DFT results

Nb2Ir2InSb in I-42d, no. 122; r²SCAN; calculated energy gap: 0.54 eV
Ti3NbNi12 in P4/mmm, no. 123; r²SCAN; intraband plasma frequency: 2.53 eV; rms electron group velocity at EF: 1.98 ×10⁵ m/s; product of electrical resistivity ρ and carrier mean free path λ: 18.4 ×10⁻¹⁶ Ω m²; ωp,min: 1.91 eV; largest principal plasma frequency: 2.80 eV; product of resistivity and electron mean free path along the most favourable axis: 14.8 ×10⁻¹⁶ Ω m²
NbOIBr2 in C2; r2SCAN+rVV10; ∂Eg/∂p: 9.4 meV/GPa; calculated bandgap volume deformation potential αV: -0.15 eV; calculated direct band gap deformation potential ∂Eg,dir/∂ln V: -0.39 eV; bulk modulus under hydrostatic loading: 16.0 GPa
Mg2ScCl6 in P-1, no. 2; r2SCAN+rVV10 shifted to the HSE06 gap; RI at 589 nm (along b): 0.01; refractive index n at 34° from [100] (λ = 589 nm): 1.76; refractive index at 44° from [001] at a wavelength of 589 nm: 1.82